Relaxed structures from a DFT study of CH4 adsorbed on hydroxylated monoclinic ZrO2(-111), with 2.3 terminal OH, 2.3 bridging OH and 2.3 H2O per nm²

They can include metastable forms and reference structures, such as a clean host or a free molecule. Learned potentials proposed many of the starting structures, and made any amorphous part.

A slab (CH28O84Zr36), relaxed in r2SCAN+rVV10 with the first 54 atoms held:
149
Lattice="11.9703 0 0 -4.9808 11.1149 0 0 0 28" pbc="T T F"
H 5.86 0.413 5.001
H 0.212 4.119 5
H 6.529 7.819 5
H 2.756 1.686 5.136
H 9.077 5.382 5.142
H 3.428 9.094 5.138
O 3.111 2.58 5.241
H 2.304 3.185 5.204
O -2.541 6.278 5.242
H 8.622 6.88 5.203
O 3.781 9.988 5.242
H 2.974 10.592 5.203
O 6.649 0.411 5.551
O 0.999 4.117 5.552
O 7.317 7.815 5.551
H 7.423 2.475 5.791
H 1.771 6.178 5.792
H -3.879 9.885 5.791
O 7.936 3.178 6.227
O 2.284 6.881 6.227
O -3.366 10.587 6.227
O 10.723 0.509 6.805
O 5.073 4.215 6.805
O -0.578 7.92 6.805
O 4.259 0.51 6.94
O -1.391 4.214 6.941
O 4.928 7.92 6.941
Zr 3.949 6.026 7.35
Zr -1.702 9.731 7.35
Zr 9.599 2.321 7.351
Zr 3.822 2.596 7.441
Zr -1.828 6.301 7.441
Zr 4.492 10.006 7.441
O 8.315 0.715 7.514
O 2.665 4.42 7.515
O -2.986 8.125 7.513
Zr 6.312 0.16 7.612
O 1.773 2 7.566
Zr 0.662 3.865 7.612
O 8.094 5.705 7.568
Zr 6.982 7.569 7.612
O 2.442 9.41 7.565
Zr 0.514 0.441 7.912
Zr 6.833 4.146 7.912
Zr 1.183 7.851 7.912
O 5.869 2.146 8.228
O 0.219 5.851 8.228
O 6.539 9.556 8.228
O -0.573 2.288 8.497
O 5.747 5.994 8.497
O 0.096 9.698 8.497
O 8.567 3.174 8.825
O 2.917 6.88 8.825
O -2.733 10.584 8.825
O 3.771 2.894 9.493
O -1.879 6.599 9.494
O 4.441 10.303 9.493
O 6.674 0.197 9.878
O 1.024 3.903 9.879
O 7.344 7.608 9.88
O 0.222 0.334 10.048
O 6.541 4.04 10.048
O 0.891 7.744 10.048
Zr 5.516 2.043 10.4
Zr -0.134 5.748 10.401
Zr 6.187 9.452 10.4
O 4.249 0.457 10.659
Zr -0.256 2.344 10.66
O -1.401 4.163 10.659
Zr 6.063 6.051 10.665
O 4.918 7.867 10.658
Zr 0.413 9.754 10.659
O 9.736 1.735 10.838
Zr 8.588 3.557 10.845
O 4.086 5.439 10.84
Zr 2.939 7.26 10.847
O -1.565 9.145 10.839
Zr -2.712 10.965 10.846
Zr 8.471 0.15 11.075
Zr 2.82 3.853 11.077
Zr -2.83 7.559 11.078
O 1.788 1.857 11.448
O 8.106 5.565 11.448
O 2.458 9.267 11.447
O 7.309 1.999 11.608
O 1.66 5.702 11.613
O -3.992 9.406 11.614
O 4.567 3.002 11.985
O -1.081 6.709 11.986
O 5.24 10.412 11.985
O -0.25 2.694 12.69
O 6.066 6.408 12.698
O 0.418 10.105 12.689
O 8.913 3.607 13
O 3.266 7.312 13.009
O -2.388 11.016 13.003
O 8.115 0.048 13.23
O 2.463 3.744 13.237
O -3.182 7.453 13.239
Zr 1.502 1.75 13.59
Zr 7.822 5.455 13.588
Zr 2.17 9.161 13.586
O 0.248 0.186 13.936
Zr 7.67 2.022 13.863
O 6.568 3.889 13.936
Zr 2.023 5.726 13.866
O 0.919 7.596 13.942
Zr -3.628 9.432 13.869
O 5.664 1.466 13.953
Zr 4.514 3.299 14.031
O 0.014 5.172 13.952
Zr -1.134 7.004 14.032
O 6.335 8.876 13.971
Zr 5.184 10.715 14.027
Zr -1.271 3.579 14.161
Zr 5.048 7.286 14.183
Zr -0.602 10.988 14.163
O 4.071 5.37 14.545
O 9.719 1.677 14.554
O -1.58 9.085 14.556
O 3.263 1.686 14.694
O -2.386 5.391 14.691
O 3.93 9.113 14.677
O 0.403 2.729 15.272
O 6.742 6.417 15.265
O 1.076 10.141 15.272
H 0.916 3.439 15.698
H 7.248 7.117 15.713
H 1.589 10.857 15.691
O 7.321 1.724 15.922
O 1.667 5.442 15.925
O -3.974 9.171 15.934
O 5.227 3.3 16.243
O -0.432 7.002 16.244
O 5.893 10.717 16.243
H 6.021 2.681 16.277
H 5.605 4.185 16.339
H 0.371 6.392 16.275
H -0.07 7.894 16.347
H 6.708 10.123 16.271
H 11.216 0.5 16.35
H 8.112 1.717 16.469
H 2.448 5.446 16.486
H -3.183 9.171 16.481
H 4.406 6.629 16.785
H 5.041 8.282 17.105
C 4.332 7.516 17.419
H 3.326 7.927 17.365
H 4.564 7.213 18.439

A slab (CH28O84Zr36), relaxed in r2SCAN+rVV10 with the first 54 atoms held:
149
Lattice="11.9703 0 0 -4.9808 11.1149 0 0 0 28" pbc="T T F"
H 5.86 0.413 5.001
H 0.212 4.119 5
H 6.529 7.819 5
H 2.756 1.686 5.136
H 9.077 5.382 5.142
H 3.428 9.094 5.138
O 3.111 2.58 5.241
H 2.304 3.185 5.204
O -2.541 6.278 5.242
H 8.622 6.88 5.203
O 3.781 9.988 5.242
H 2.974 10.592 5.203
O 6.649 0.411 5.551
O 0.999 4.117 5.552
O 7.317 7.815 5.551
H 7.423 2.475 5.791
H 1.771 6.178 5.792
H -3.879 9.885 5.791
O 7.936 3.178 6.227
O 2.284 6.881 6.227
O -3.366 10.587 6.227
O 10.723 0.509 6.805
O 5.073 4.215 6.805
O -0.578 7.92 6.805
O 4.259 0.51 6.94
O -1.391 4.214 6.941
O 4.928 7.92 6.941
Zr 3.949 6.026 7.35
Zr -1.702 9.731 7.35
Zr 9.599 2.321 7.351
Zr 3.822 2.596 7.441
Zr -1.828 6.301 7.441
Zr 4.492 10.006 7.441
O 8.315 0.715 7.514
O 2.665 4.42 7.515
O -2.986 8.125 7.513
Zr 6.312 0.16 7.612
O 1.773 2 7.566
Zr 0.662 3.865 7.612
O 8.094 5.705 7.568
Zr 6.982 7.569 7.612
O 2.442 9.41 7.565
Zr 0.514 0.441 7.912
Zr 6.833 4.146 7.912
Zr 1.183 7.851 7.912
O 5.869 2.146 8.228
O 0.219 5.851 8.228
O 6.539 9.556 8.228
O -0.573 2.288 8.497
O 5.747 5.994 8.497
O 0.096 9.698 8.497
O 8.567 3.174 8.825
O 2.917 6.88 8.825
O -2.733 10.584 8.825
O 3.771 2.893 9.493
O -1.879 6.599 9.494
O 4.441 10.303 9.493
O 6.674 0.197 9.878
O 1.024 3.903 9.879
O 7.344 7.608 9.88
O 0.222 0.333 10.048
O 6.54 4.04 10.048
O 0.891 7.743 10.048
Zr 5.516 2.042 10.4
Zr -0.134 5.747 10.401
Zr 6.187 9.451 10.4
O 4.249 0.457 10.659
Zr -0.256 2.344 10.66
O -1.401 4.162 10.659
Zr 6.063 6.051 10.665
O 4.918 7.867 10.658
Zr 0.413 9.754 10.659
O 9.736 1.735 10.838
Zr 8.588 3.556 10.845
O 4.086 5.439 10.84
Zr 2.939 7.26 10.847
O -1.565 9.145 10.838
Zr -2.712 10.965 10.846
Zr 8.471 0.15 11.075
Zr 2.82 3.853 11.077
Zr -2.83 7.559 11.078
O 1.789 1.857 11.448
O 8.106 5.564 11.448
O 2.458 9.267 11.448
O 7.309 1.999 11.608
O 1.66 5.702 11.613
O -3.992 9.406 11.614
O 4.567 3.002 11.985
O -1.081 6.708 11.985
O 5.24 10.412 11.985
O -0.25 2.694 12.69
O 6.066 6.407 12.698
O 0.418 10.104 12.689
O 8.913 3.606 13.001
O 3.266 7.311 13.009
O -2.388 11.016 13.003
O 8.115 0.047 13.23
O 2.463 3.744 13.237
O -3.182 7.453 13.238
Zr 1.502 1.749 13.59
Zr 7.822 5.454 13.588
Zr 2.17 9.161 13.586
O 0.248 0.185 13.937
Zr 7.67 2.022 13.863
O 6.568 3.888 13.936
Zr 2.023 5.725 13.866
O 0.919 7.595 13.942
Zr -3.628 9.431 13.869
O 5.663 1.465 13.952
Zr 4.514 3.298 14.03
O 0.014 5.172 13.952
Zr -1.134 7.004 14.032
O 6.334 8.876 13.971
Zr 5.184 10.714 14.027
Zr -1.271 3.579 14.161
Zr 5.048 7.286 14.183
Zr -0.602 10.987 14.163
O 4.071 5.369 14.544
O 9.719 1.676 14.554
O -1.58 9.085 14.556
O 3.263 1.685 14.694
O -2.386 5.39 14.691
O 3.93 9.112 14.677
O 0.403 2.729 15.272
O 6.742 6.417 15.265
O 1.076 10.14 15.272
H 0.916 3.439 15.698
H 7.248 7.117 15.713
H 1.589 10.857 15.691
O 7.32 1.722 15.922
O 1.668 5.441 15.925
O -3.974 9.167 15.933
O 5.227 3.298 16.243
O -0.432 7.001 16.244
O 5.892 10.713 16.244
H 6.021 2.678 16.276
H 5.606 4.183 16.339
H 0.371 6.391 16.274
H -0.071 7.893 16.347
H 6.708 10.119 16.271
H 11.216 0.496 16.352
H 8.111 1.715 16.469
H 2.45 5.446 16.485
H -3.184 9.167 16.48
H 4.424 6.61 16.792
H 5.029 8.273 17.117
C 4.328 7.497 17.423
H 3.316 7.892 17.357
H 4.552 7.2 18.446

A slab (CH28O84Zr36), relaxed in r2SCAN+rVV10 with the first 54 atoms held:
149
Lattice="11.9703 0 0 -4.9808 11.1149 0 0 0 28" pbc="T T F"
H 5.86 0.413 5.001
H 0.212 4.119 5
H 6.529 7.819 5
H 2.756 1.686 5.136
H 9.077 5.382 5.142
H 3.428 9.094 5.138
O 3.111 2.58 5.241
H 2.304 3.185 5.204
O -2.541 6.278 5.242
H 8.622 6.88 5.203
O 3.781 9.988 5.242
H 2.974 10.592 5.203
O 6.649 0.411 5.551
O 0.999 4.117 5.552
O 7.317 7.815 5.551
H 7.423 2.475 5.791
H 1.771 6.178 5.792
H -3.879 9.885 5.791
O 7.936 3.178 6.227
O 2.284 6.881 6.227
O -3.366 10.587 6.227
O 10.723 0.509 6.805
O 5.073 4.215 6.805
O -0.578 7.92 6.805
O 4.259 0.51 6.94
O -1.391 4.214 6.941
O 4.928 7.92 6.941
Zr 3.949 6.026 7.35
Zr -1.702 9.731 7.35
Zr 9.599 2.321 7.351
Zr 3.822 2.596 7.441
Zr -1.828 6.301 7.441
Zr 4.492 10.006 7.441
O 8.315 0.715 7.514
O 2.665 4.42 7.515
O -2.986 8.125 7.513
Zr 6.312 0.16 7.612
O 1.773 2 7.566
Zr 0.662 3.865 7.612
O 8.094 5.705 7.568
Zr 6.982 7.569 7.612
O 2.442 9.41 7.565
Zr 0.514 0.441 7.912
Zr 6.833 4.146 7.912
Zr 1.183 7.851 7.912
O 5.869 2.146 8.228
O 0.219 5.851 8.228
O 6.539 9.556 8.228
O -0.573 2.288 8.497
O 5.747 5.994 8.497
O 0.096 9.698 8.497
O 8.567 3.174 8.825
O 2.917 6.88 8.825
O -2.733 10.584 8.825
O 3.771 2.894 9.493
O -1.879 6.599 9.494
O 4.441 10.303 9.493
O 6.674 0.197 9.878
O 1.024 3.903 9.879
O 7.344 7.608 9.88
O 0.222 0.334 10.048
O 6.541 4.04 10.048
O 0.891 7.744 10.048
Zr 5.516 2.043 10.4
Zr -0.134 5.748 10.401
Zr 6.187 9.452 10.4
O 4.249 0.457 10.658
Zr -0.256 2.344 10.66
O -1.401 4.163 10.659
Zr 6.063 6.051 10.666
O 4.918 7.867 10.658
Zr 0.413 9.754 10.659
O 9.736 1.735 10.838
Zr 8.588 3.557 10.845
O 4.086 5.44 10.84
Zr 2.939 7.26 10.847
O -1.565 9.145 10.839
Zr -2.712 10.965 10.846
Zr 8.471 0.15 11.075
Zr 2.82 3.853 11.077
Zr -2.83 7.559 11.078
O 1.789 1.857 11.448
O 8.106 5.565 11.448
O 2.458 9.267 11.447
O 7.309 1.999 11.608
O 1.66 5.702 11.613
O -3.992 9.406 11.614
O 4.567 3.002 11.985
O -1.081 6.709 11.985
O 5.24 10.412 11.985
O -0.25 2.695 12.69
O 6.066 6.408 12.698
O 0.418 10.105 12.689
O 8.913 3.607 13
O 3.266 7.312 13.009
O -2.388 11.017 13.003
O 8.115 0.048 13.23
O 2.463 3.744 13.237
O -3.182 7.453 13.239
Zr 1.502 1.75 13.59
Zr 7.822 5.455 13.588
Zr 2.17 9.161 13.586
O 0.248 0.186 13.936
Zr 7.671 2.022 13.863
O 6.568 3.889 13.936
Zr 2.023 5.726 13.866
O 0.919 7.596 13.941
Zr -3.628 9.432 13.87
O 5.664 1.466 13.953
Zr 4.514 3.299 14.031
O 0.014 5.173 13.952
Zr -1.134 7.004 14.032
O 6.335 8.877 13.972
Zr 5.184 10.715 14.027
Zr -1.271 3.579 14.161
Zr 5.048 7.286 14.183
Zr -0.602 10.988 14.163
O 4.071 5.37 14.545
O 9.719 1.677 14.554
O -1.58 9.085 14.556
O 3.263 1.686 14.694
O -2.386 5.391 14.691
O 3.93 9.113 14.677
O 0.403 2.729 15.272
O 6.742 6.417 15.265
O 1.076 10.141 15.272
H 0.916 3.439 15.698
H 7.249 7.116 15.714
H 1.589 10.857 15.69
O 7.321 1.724 15.922
O 1.668 5.443 15.925
O -3.973 9.172 15.934
O 5.227 3.3 16.243
O -0.432 7.002 16.244
O 5.893 10.717 16.243
H 11.217 0.501 16.35
H 6.021 2.68 16.277
H 5.605 4.185 16.338
H 0.37 6.393 16.275
H -0.071 7.894 16.347
H 6.709 10.124 16.271
H 8.112 1.717 16.469
H 2.449 5.447 16.486
H -3.182 9.172 16.481
H 4.415 6.628 16.79
H 5.049 8.283 17.102
C 4.338 7.521 17.417
H 3.332 7.932 17.354
H 4.563 7.225 18.441

A slab (CH28O84Zr36), relaxed in r2SCAN+rVV10 with the first 54 atoms held:
149
Lattice="11.9703 0 0 -4.9808 11.1149 0 0 0 28" pbc="T T F"
H 5.86 0.413 5.001
H 0.212 4.119 5
H 6.529 7.819 5
H 2.756 1.686 5.136
H 9.077 5.382 5.142
H 3.428 9.094 5.138
O 3.111 2.58 5.241
H 2.304 3.185 5.204
O -2.541 6.278 5.242
H 8.622 6.88 5.203
O 3.781 9.988 5.242
H 2.974 10.592 5.203
O 6.649 0.411 5.551
O 0.999 4.117 5.552
O 7.317 7.815 5.551
H 7.423 2.475 5.791
H 1.771 6.178 5.792
H -3.879 9.885 5.791
O 7.936 3.178 6.227
O 2.284 6.881 6.227
O -3.366 10.587 6.227
O 10.723 0.509 6.805
O 5.073 4.215 6.805
O -0.578 7.92 6.805
O 4.259 0.51 6.94
O -1.391 4.214 6.941
O 4.928 7.92 6.941
Zr 3.949 6.026 7.35
Zr -1.702 9.731 7.35
Zr 9.599 2.321 7.351
Zr 3.822 2.596 7.441
Zr -1.828 6.301 7.441
Zr 4.492 10.006 7.441
O 8.315 0.715 7.514
O 2.665 4.42 7.515
O -2.986 8.125 7.513
Zr 6.312 0.16 7.612
O 1.773 2 7.566
Zr 0.662 3.865 7.612
O 8.094 5.705 7.568
Zr 6.982 7.569 7.612
O 2.442 9.41 7.565
Zr 0.514 0.441 7.912
Zr 6.833 4.146 7.912
Zr 1.183 7.851 7.912
O 5.869 2.146 8.228
O 0.219 5.851 8.228
O 6.539 9.556 8.228
O -0.573 2.288 8.497
O 5.747 5.994 8.497
O 0.096 9.698 8.497
O 8.567 3.174 8.825
O 2.917 6.88 8.825
O -2.733 10.584 8.825
O 3.771 2.894 9.493
O -1.879 6.599 9.494
O 4.441 10.303 9.493
O 6.674 0.197 9.878
O 1.024 3.903 9.879
O 7.344 7.608 9.88
O 0.222 0.334 10.048
O 6.541 4.04 10.048
O 0.891 7.744 10.048
Zr 5.516 2.043 10.4
Zr -0.134 5.748 10.401
Zr 6.187 9.452 10.4
O 4.249 0.457 10.659
Zr -0.256 2.344 10.66
O -1.401 4.163 10.659
Zr 6.063 6.051 10.665
O 4.918 7.867 10.658
Zr 0.413 9.754 10.659
O 9.736 1.735 10.838
Zr 8.588 3.557 10.845
O 4.086 5.439 10.84
Zr 2.939 7.26 10.847
O -1.565 9.145 10.838
Zr -2.712 10.965 10.846
Zr 8.471 0.15 11.075
Zr 2.82 3.853 11.077
Zr -2.83 7.559 11.078
O 1.788 1.857 11.448
O 8.106 5.565 11.448
O 2.458 9.267 11.447
O 7.309 1.999 11.608
O 1.66 5.702 11.613
O -3.992 9.406 11.614
O 4.567 3.002 11.985
O -1.081 6.709 11.986
O 5.24 10.413 11.984
O -0.25 2.694 12.69
O 6.066 6.407 12.698
O 0.418 10.105 12.689
O 8.913 3.607 13
O 3.265 7.312 13.009
O -2.388 11.016 13.003
O 8.115 0.048 13.23
O 2.463 3.744 13.237
O -3.182 7.453 13.239
Zr 1.502 1.75 13.59
Zr 7.822 5.455 13.588
Zr 2.17 9.161 13.586
O 0.248 0.186 13.937
Zr 7.67 2.022 13.863
O 6.568 3.889 13.936
Zr 2.023 5.726 13.866
O 0.919 7.596 13.941
Zr -3.628 9.431 13.869
O 5.663 1.466 13.952
Zr 4.514 3.299 14.031
O 0.014 5.173 13.953
Zr -1.135 7.004 14.032
O 6.334 8.876 13.971
Zr 5.184 10.715 14.027
Zr -1.271 3.579 14.161
Zr 5.048 7.286 14.182
Zr -0.602 10.988 14.163
O 4.071 5.37 14.545
O 9.719 1.677 14.554
O -1.58 9.085 14.556
O 3.263 1.685 14.694
O -2.386 5.391 14.691
O 3.93 9.112 14.676
O 0.403 2.729 15.272
O 6.741 6.418 15.266
O 1.076 10.141 15.272
H 0.917 3.439 15.698
H 7.247 7.118 15.713
H 1.589 10.857 15.69
O 7.321 1.723 15.922
O 1.669 5.444 15.925
O -3.974 9.169 15.933
O 5.227 3.298 16.243
O -0.432 7.002 16.244
O 5.892 10.714 16.244
H 6.02 2.679 16.277
H 5.605 4.184 16.339
H 0.371 6.393 16.275
H -0.071 7.894 16.347
H 6.708 10.12 16.271
H 11.216 0.497 16.352
H 8.111 1.717 16.469
H 2.452 5.45 16.484
H -3.183 9.168 16.481
H 4.441 6.624 16.809
H 5.017 8.294 17.141
H 3.296 7.906 17.295
C 4.305 7.519 17.422
H 4.474 7.237 18.46
